| Compound | Space group | System | Method | Result |
|---|---|---|---|---|
| Ir2MnHf3 | P4/mmm | (110) face, 9.2 Å film | HSE06 | total magnetic moment per atom 0.30 Bohr magnetons per atom |
| Bi2Mg6N | Fm-3m | (111) face, 20.8 Å film | r²SCAN | average nearest-neighbor distance 2.403 Å; extent of the slab's atomic coordinates along the surface normal 18.58 Å; smallest interatomic separation 2.155 Å |
| RhV4 | C2/m | (001) face, 13.1 Å film | r²SCAN | electronic density of states near the Fermi level (within about 0.2 eV) 1.013 states/eV per atom |
| Ni5Pt2Rh | I4/mmm | - | MACE-MPA-0 (machine-learned potential) | volume per atom 12.7 Å3/atom |